Calculated properties

tetragonal BaLa₅S₈ (I-4) by SevenNet-0 (machine-learned potential) → bulk elastic modulus 65 GPa